DFT results

At the r2SCAN level, Ca3Ga2N4 in C2/c shows a nearest-neighbour Ga–N distance of 1.95 Å and a nearest-neighbour Ca–N distance of 2.40 Å.
At the r2SCAN level, monoclinic AlNbO4 in C2/m shows a nearest-neighbour Nb–O distance of 1.79 Å and a nearest-neighbour Al–O distance of 1.84 Å.
At the r2SCAN level, Ag2O4SiZn in Pc shows a nearest-neighbour Si–O distance of 1.63 Å, a nearest-neighbour Zn–O distance of 1.94 Å and a nearest-neighbour Ag–O distance of 2.33 Å.
At the r2SCAN+rVV10 level, LiPaPdS3 in Cmcm shows a nearest-neighbour Pd–S distance of 2.38 Å, a nearest-neighbour Li–S distance of 2.66 Å and a nearest-neighbour Pa–S distance of 2.68 Å.
According to r2SCAN+rVV10, BaSrCu2 in P63mc has a nearest-neighbour spacing d(Cu–Cu) of 2.50 Å, a nearest-neighbour Sr–Cu distance of 3.17 Å and a nearest-neighbour Ba–Cu distance of 3.28 Å.
At the r2SCAN+U+rVV10 level, F8Ge2Mo in P-1 shows a nearest-neighbour Ge–F distance of 1.84 Å and a nearest-neighbour Mo–F distance of 1.91 Å.
According to r2SCAN+rVV10, AuBaSr2 in Cmcm has a nearest-neighbour Sr–Au distance of 3.26 Å and a nearest-neighbour Ba–Au distance of 3.27 Å.
According to r2SCAN+rVV10, AuBa6Rh in C2/m has a nearest-neighbour Ba–Rh distance of 3.04 Å and a nearest-neighbour Ba–Au distance of 3.24 Å.
According to r2SCAN, AgOs4Zr5 in P4/mmm has a nearest-neighbour Zr–Os distance of 2.82 Å and a nearest-neighbour Zr–Ag distance of 3.00 Å.
At the r2SCAN+rVV10 level, strontium bismuth tantalum oxide in Cmc21 shows a nearest-neighbour Ta–O distance of 1.90 Å, a nearest-neighbour Bi–O distance of 2.05 Å and a nearest-neighbour Sr–O distance of 2.51 Å.
At the r2SCAN level, S6Sc5 in C2/m shows a nearest-neighbour Sc–S distance of 2.57 Å.
According to r2SCAN+rVV10, Hg2(H4TeO6)(H6TeO6)·2H2O in P-1 has a nearest-neighbour H–O distance of 0.97 Å, a nearest-neighbour Te–O distance of 1.87 Å and a nearest-neighbour Hg–O distance of 2.15 Å.
According to r2SCAN, Mg4Nb2O9 in P-3c1 has a nearest-neighbour Nb–O distance of 1.90 Å and a nearest-neighbour Mg–O distance of 2.02 Å.
At the r2SCAN+U+rVV10 level, Ni3Si2O5(OH)4 in P31m shows a nearest-neighbour H–O distance of 0.96 Å, a nearest-neighbour Si–O distance of 1.59 Å and a nearest-neighbour Ni–O distance of 2.01 Å.
According to r2SCAN+rVV10, S4TaW in Pm has a nearest-neighbour W–S distance of 2.41 Å and a nearest-neighbour Ta–S distance of 2.44 Å.
According to r2SCAN, NOZr3 in R-3 has a nearest-neighbour Zr–N distance of 2.24 Å and a nearest-neighbour Zr–O distance of 2.28 Å.
According to r2SCAN, NiO6RhSr3 in R-3c has a nearest-neighbour Rh–O distance of 2.00 Å, a nearest-neighbour Ni–O distance of 2.15 Å and a nearest-neighbour Sr–O distance of 2.48 Å.
At the r2SCAN level, Ca4N4Ti in P-1 shows a nearest-neighbour Ti–N distance of 1.93 Å and a nearest-neighbour Ca–N distance of 2.38 Å.
According to r2SCAN, dizirconium silicide in I4/mcm has a nearest-neighbour spacing d(Si–Si) of 2.65 Å and a nearest-neighbour Zr–Si distance of 2.83 Å.
At the r2SCAN+U level, Ag2F7NiSc in Imm2 shows a nearest-neighbour Ni–F distance of 1.97 Å, a nearest-neighbour Sc–F distance of 2.00 Å and a nearest-neighbour Ag–F distance of 2.35 Å.
At the r2SCAN level, Ni2S6Ta9 in P-62m shows a nearest-neighbour Ta–S distance of 2.39 Å and a nearest-neighbour Ni–Ta distance of 2.49 Å.
According to r2SCAN+rVV10, C20H28N8Na2NiO6 in P-1 has a nearest-neighbour C–H distance of 1.08 Å, a nearest-neighbour C–N distance of 1.17 Å, a nearest-neighbour C–O distance of 1.24 Å, a nearest-neighbour Ni–O distance of 2.01 Å and a nearest-neighbour Na–O distance of 2.30 Å.
At the r2SCAN level, NiPS in P213 shows a nearest-neighbour P–S distance of 2.13 Å and a nearest-neighbour Ni–P distance of 2.30 Å.
At the r2SCAN level, YSc3O6 in P21/m shows a nearest-neighbour Sc–O distance of 2.04 Å and a nearest-neighbour Y–O distance of 2.31 Å.